Calculated properties

At the DFT (r2SCAN) level, the Zr–F complex (Zr(Si)–F(O)) in quartz (silicon(IV) oxide) (P3_221) (charge +1) shows a Bader effective charge of an individual O atom at a distance of 3.8 Å from the defect center of -1.62 e, a Bader effective charge of an individual O atom at a distance of 3.9 Å from the defect center of -1.61 e, an avg. Bader charge (2 O sites, 4.2 Å from defect center) of -1.62 e, a Bader effective charge of an individual Si atom at a distance of 4.5 Å from the defect center of 3.22 e, a Bader effective charge of an individual Si atom at a distance of 4.6 Å from the defect center of 3.22 e and a Bader effective charge of an individual Si atom at a distance of 4.7 Å from the defect center of 3.23 e.
At the DFT (r2SCAN) level, Au incorporated on the Al sublattice (Au(Al)) in alpha-aluminum(III) oxide (R-3c) (charge -2) shows a Bader effective charge of an individual O atom at a distance of 4.2 Å from the defect center of -1.66 e.
According to DFT (r2SCAN), interstitial Hf in monoclinic HfO2 (P21/c) (charge +2) has a Bader effective charge of an individual O atom at a distance of 4.0 Å from the defect center of -1.29 e and a Bader effective charge of an individual Hf atom at a distance of 4.2 Å from the defect center of 2.66 e.